DFT results

crystal & space group & system & method & remark & result & experiment \\
\hline
Au6Sn5 & C2/c & on the lattice of Cu6Sn5 & PBEsol & - & density of states within about 0.4 eV of the Fermi level 0.308 states/eV per atom & - \\
Zr3TiSe4 & Fdd2 & -2.4% biaxial strain in the (100) plane & WC & - & density of states within about 0.4 eV of the Fermi level 0.514 states/eV per atom & - \\
W₄NiRhAl₆ & P3̄m1, no. 164 & - & LDA & - & density of states within about 0.4 eV of the Fermi level 0.384 states/eV per atom & - \\
Ru₆Cu₂IrCo₆ & Cm, no. 8 & -0.8% [001] uniaxial strain & r2SCAN & not the ground state & density of states within about 0.4 eV of the Fermi level 1.000 states/eV per atom; spin polarisation near the Fermi level -10.00 %; largest spin moment on one atom 2.050 μB; energy relative to the unstrained cell 0.931 meV/atom; uniaxial stress, positive in tension -2.858 GPa & - \\
dhcp cobalt & - & ferromagnetic (112̄0) sheets with alternating magnetization & PBEsol & - & density of states within about 0.4 eV of the Fermi level 2.300 states/eV per atom; largest spin moment on one atom 0.000 μB; energy relative to the ferromagnetic start 152.3 meV per Co atom & Co (phase not stated): ordered moment = 1.71 μB (for Co, net of 3d and 4s parts, neutron diffraction) \\
ordered TiReS₃.₅Te₀.₅ & Pm, no. 6 & fixed W₂Re₂S₇Te cell & HSE06+D3(BJ) & - & density of states within about 0.4 eV of the Fermi level 0.216 states/eV per atom & - \\
RuAuCd₂In₂ & P4/mmm, no. 123 & - & r²SCAN+SOC & doubtful & density of states within about 0.4 eV of the Fermi level 0.503 states/eV per atom & - \\
Cd₅SnSTeSe₄ & Cm, no. 8 & - & PBEsol & - & density of states within about 0.4 eV of the Fermi level 0.122 states/eV per atom & - \\
Cu5AuAg2In6Sn2 & Fmm2 & -1.2% biaxial strain in the (010) plane & PBEsol & doubtful & density of states within about 0.4 eV of the Fermi level 0.304 states/eV per atom; energy relative to the unstrained cell 2.017 meV/atom & - \\
Sr₃TiAl₂O₉ & P3̄m1, no. 164 & - & r2SCAN & - & density of states within about 0.4 eV of the Fermi level 0.537 states/eV per atom & - \\
NbSe2 & P63mc & +1% uniaxial strain along [11-20] & rev-vdW-DF2 & - & density of states within about 0.4 eV of the Fermi level 0.746 states/eV per atom; energy relative to the unstrained cell 0.764 meV/atom; uniaxial stress, positive in tension 1.220 GPa & - \\
Co₃Ag₄Cu₅ & P3m1, no. 156 & - & TM & - & density of states within about 0.4 eV of the Fermi level 0.536 states/eV per atom; spin polarisation near the Fermi level -43.41 %; largest spin moment on one atom 1.853 μB & - \\
Ag₂InSbSe₄ & Fmmm, no. 69 & - & r2SCAN & - & density of states within about 0.4 eV of the Fermi level 0.403 states/eV per atom; energy relative to the I-4m2 order 53.37 meV/atom & - \\
Nb₂MoAl₇Co & Cm, no. 8 & - & AM05 & - & density of states within about 0.4 eV of the Fermi level 0.465 states/eV per atom & - \\
Hf₆Co₄Cu₅Au & Amm2, no. 38 & - & WC & - & density of states within about 0.4 eV of the Fermi level 0.720 states/eV per atom & - \\
Zr₃PtPdNiSi₃ & P6̄2m, no. 189 & - & PBEsol & - & density of states within about 0.4 eV of the Fermi level 0.568 states/eV per atom & - \\
GeIn₄STe₆ & P3̄m1, no. 164 & - & MS0 & - & density of states within about 0.4 eV of the Fermi level 0.283 states/eV per atom & - \\
ordered PbGe₀.₂₅Si₁.₇₅ & P3m1, no. 156 & - & r2SCAN & doubtful: the cell's symmetry or starting geometry may have kept it from a lower structure & density of states within about 0.4 eV of the Fermi level 0.394 states/eV per atom & - \\
Sc₇P₃ & P6₃mc, no. 186 & - & r2SCAN & - & density of states within about 0.4 eV of the Fermi level 0.854 states/eV per atom & - \\
Ru₂CoNiAl₄ & Immm, no. 71 & - & vdW-DF2 & - & density of states within about 0.4 eV of the Fermi level 0.418 states/eV per atom; energy relative to the P4/mmm order with 100% unlike pairs 0.924 meV/atom & - \\
Hf₄NiP & P4/mcc, no. 124 & - & LDA & - & density of states within about 0.4 eV of the Fermi level 0.844 states/eV per atom & - \\
Ag9Cu3Sn4 & Pm & - & LDA & - & density of states within about 0.4 eV of the Fermi level 0.244 states/eV per atom & - \\
MnCuCo4Sn2 & P4/mmm & - & HSE06 & doubtful: the cell isn't fully relaxed & density of states within about 0.4 eV of the Fermi level 0.309 states/eV per atom; spin polarisation near the Fermi level -25.05 %; largest spin moment on one atom 4.059 μB & - \\
CrZr₂NbN₄ & I4̄m2, no. 119 & ferromagnetically ordered & OFR2 & - & density of states within about 0.4 eV of the Fermi level 0.383 states/eV per atom; spin polarisation near the Fermi level 16.11 %; largest spin moment on one atom 2.886 μB & - \\